Q: What does r2SCAN give for Si• with Ge, O and Si back bonds near the interface of HfO<sub>2</sub>/SiO<sub>2</sub> on Si<sub>0.75</sub>Ge<sub>0.25</sub>(001) coherently strained to Si (0.6 Å into the Si0.75Ge0.25 from interface 1, the upper (001) face of Si0.75Ge0.25 against SiO2, total charge 0, reaction: Si-H + H2S → Si-SH + H2) (remark: one path at one site in one model; an end point may not be fully relaxed; not checked against measurements)?
A: The energy of the transition state relative to the neutral passivated site alone and H2S in the gas is 2.50 eV.